Simulation summary

1. germanium carbide [P63mc], on the lattice of SiC: PBEsol total (electronic + ionic) dielectric constant 10.0
2. Sc2O3 [P-3m1]: PBEsol total (electronic + ionic) dielectric constant 25.9 [lab value: Sc2O3 (phase not stated): static permittivity = 14 (single crystal, 298 K, 50 Hz to 50 kHz)]
3. Ga2Al2P3As [Amm2], +2.4% uniaxial strain along [010]: PBE total (electronic + ionic) dielectric constant 12.4
4. RbMg2AsS [I-4m2]: PBE (remark: doubtful) total (electronic + ionic) dielectric constant 9.6
5. InAlN2 [R-3m]: PBE total (electronic + ionic) dielectric constant 32.5
6. cubic potassium silicofluoride [Fm-3m], -0.8% uniaxial strain along [001]: PBE total (electronic + ionic) dielectric constant 6.0
7. In2GaAlO6 [P-6m2], -1% biaxial strain in the (11-20) plane: PBEsol total (electronic + ionic) dielectric constant 11.2
8. gallium(III) nitride [P63/mmc]: PBE (remark: doubtful) total (electronic + ionic) dielectric constant 78.6 [lab value: GaN (hexagonal, P63mc): static permittivity = 9 (298 K)]
9. W4SeS7 [R3m], +1% biaxial strain in the (0001) plane: PBE+D3(BJ) total (electronic + ionic) dielectric constant 12.2
10. zinc-blende ZnS [F-43m]: PBEsol total (electronic + ionic) dielectric constant 9.0 [lab value: static permittivity = 8.37 (sphalerite, 298 K, at 10 kHz)]
11. Ga3AlO6 [R3], +1.5% uniaxial strain along [0001], other dimensions held: PBEsol total (electronic + ionic) dielectric constant 14.3
12. sinoite (disilicon dinitride oxide), +0.5% uniaxial strain along [001]: PBE total (electronic + ionic) dielectric constant 6.2 [lab value: unstrained Si2N2O (Cmc21): static permittivity = 4.8 (ceramic, at 10 GHz)]
13. wurtzite MgTe [P63mc], +2.4% biaxial strain in the (0001) plane, other dimensions held: PBEsol total (electronic + ionic) dielectric constant 8.3 [lab value: unstrained MgTe (β, wurtzite, P63mc): static permittivity = 6.1]
14. InAl4N5 [R-3m]: PBEsol total (electronic + ionic) dielectric constant 22.6
15. cubic barium difluoride [Fm-3m]: PBEsol total (electronic + ionic) dielectric constant 8.4 [lab value: static permittivity = 7.33 (cubic, at 2 MHz)]
16. alpha-CsCl [Pm-3m], -0.5% biaxial strain in the (111) plane: PBEsol total (electronic + ionic) dielectric constant 8.3 [lab value: unstrained CsCl (Pm-3m): static permittivity = 7.2 (infrared reflectivity oscillator fit)]
17. InGa2AlP4 [P-4m2], +4.5% uniaxial strain along [001], other dimensions held: PBEsol (remark: doubtful) total (electronic + ionic) dielectric constant 13.5
18. K2ClBr [C2/m], +4.5% shear strain between [100] and [010]: PBEsol total (electronic + ionic) dielectric constant 5.6
19. ScTlS2 [P63/mmc], +2% biaxial strain in the (10-10) plane: r2SCAN total (electronic + ionic) dielectric constant 36.4
20. Sc3Ga2AlN6 [Cm], +1.6% biaxial strain in the (100) plane: PBE total (electronic + ionic) dielectric constant 14.0
21. wurtzite boron nitride, +0.8% biaxial strain in the (10-10) plane: r2SCAN+D3(BJ)-ATM total (electronic + ionic) dielectric constant 6.9 [lab value: unstrained BN (phase not stated): static permittivity = 7.1]
22. α-cristobalite silicon dioxide, -2% uniaxial strain along [110]: PBE total (electronic + ionic) dielectric constant 4.0 [lab value: unstrained SiO2 (cristobalite, P41212): static permittivity = 3.81 (ceramic, microwave frequency)]
23. anatase-type ZrO2 [I41/amd]: PBEsol total (electronic + ionic) dielectric constant 15.6 [lab value: ZrO2 (phase not stated): static permittivity = 25 (gate dielectric)]
24. MgCdS2 [P3m1]: PBEsol total (electronic + ionic) dielectric constant 7.9